Calculated properties

Compound & Symmetry & Method & Remark & Volume per atom [Å³/atom] \\
\hline
trigonal BiHgAs & P3m1, trigonal & PET-OMat-S (machine-learned potential) & doubtful: it relaxed to a cell whose proportions differ from the given one's by over 8% & 29.6 \\